## [Ni(C2H6O2)(H2O)4]²⁺(aq), octahedral, triplet, ligand bound by 2 alcohol OH, protonated at coordinated alcohol O ×2; ligand, in any protonation state: ethylene glycol
B3LYP-D4/C-PCM with no outer waters results
largest harmonic wavenumber: 3820 cm-1

## CCHCH2CCCH2CH2CHO/Ru(0001)
optB88-vdW//rev-vdW-DF2 results
remark: the same calculation in rev-vdW-DF2 missed its lab check
formation energy relative to CH4(g), H2O(g) and H2(g): 6.46 eV

## amorphous SiO2 bearing 4.1 OH groups per square nanometer, C atom (in a molecule with no bond to the surface; bonded to 3 H and Ga; C-Ga 1.98 Å; one of 2 alike) of intact adsorbed GaMe3, coverage 0.69 per nm²
PBEsol ΔSCF on r2SCAN+rVV10 geometries results
remark: its lab check passed, but had no case like this; one small patch, and a learned potential made the glass; the surface is metastable, as it has a lower form
C 1s core ionization energy (relative to the vacuum level of the surface with no adsorbate, calibrated using one experimental peak): 289.16 eV

## β-Si3N4(0001) surface with 6.0 NH2 and 6.0 NH groups per nm², etch step (*N)2(*NH)Si(NH2) + SF4(g) → (*N)2(*NH)SiF + SF3(NH2)(g) (SF4 replacing NH2), 1.50 nm² cell
transition-state theory on r2SCAN+rVV10 results
remark: this method missed its lab check on barriers
log10(rate/s⁻¹) per free site, from the gas at 1 Torr and 25 °C: -12.6
log10(rate/s⁻¹) per free site, from the gas at 1 Torr and 250 °C: -7.3
log10(rate/s⁻¹) per free site, from the gas at 1 Torr and 600 °C: -4.3
common logarithm of the elementary-step rate constant in s⁻¹ at 25 °C, referenced to the adsorbed state: -11.2
common logarithm of the elementary-step rate constant in s⁻¹ at 250 °C, referenced to the adsorbed state: -1.5
common logarithm of the elementary-step rate constant in s⁻¹ at 600 °C, referenced to the adsorbed state: 3.6

## hydroxylated β-Ga2O3(010) with 5.8 terminal and 5.8 bridging OH/nm², reaction O-GaMe2* + O → O-GaMe(CH2)* + OH (hydrogen abstraction by a radical; following O-H* + GaMe3 → O-GaMe2* + CH4; the grafted Ga is bonded to one O and one OH of the surface), 1.37 nm² cell
transition-state theory on r2SCAN+rVV10 results
remark: not checked against measurements; a spin crossing wasn't calculated
log k (base 10, s⁻¹) referenced to the adsorbed state, T = 100 °C: 11.7
log k (base 10, s⁻¹) referenced to the adsorbed state, T = 200 °C: 11.8
log k (base 10, s⁻¹) referenced to the adsorbed state, T = 300 °C: 12.0
log k (base 10, s⁻¹) referenced to the adsorbed state, T = 400 °C: 12.0

## amorphous InGaZnO4 quenched at 270 K/ps, O atom (bonded to 2 In and 1 Ga; to 2 In, 1 Ga and 1 Zn without the defect; 3.29 Å from the defect) at an O vacancy (charge 0; the missing O was bonded to 1 In, 1 Ga and 1 Zn; nearest metals Zn at 1.3 Å, Ga at 2.0 Å, In at 2.4 Å, Ga at 3.2 Å and Ga at 3.5 Å)
HSE06 on r2SCAN geometries results
remark: such values missed their lab check; a learned potential made the glass
¹⁷O NMR quadrupolar coupling parameter C_Q: -3.45 MHz

## aqueous conversion of [FeCl(OH)(H2O)4]⁺ (octahedral, sextet) to [FeCl(OH)(H2O)3]⁺ (trigonal bipyramidal, sextet), balanced by liquid water
LC-ωPBE-D3(BJ)/SMD//B3LYP-D4 with no outer waters results
remark: not checked against measurements
ΔG° at 25 °C: 6.2 kJ mol⁻¹

## monoclinic tantalum tetrachloride (TaCl4) [C2/m]
optB88-vdW//rev-vdW-DF2 results
remark: not checked against measurements
formation energy from the elements: -1.6 eV/atom
measured: formation enthalpy = -705 kJ/mol (monoclinic, 298 K)